Simulation summary

C on O's site with added H near the interface of amorphous Al2O3 on β-Ga2O3(-201), 3.4 Å into β-Ga2O3 from interface 1 / HSE06 (remark: one site in one model; this method missed its lab check) / E(+1/-1) − EV(β-Ga2O3): 2.76 eV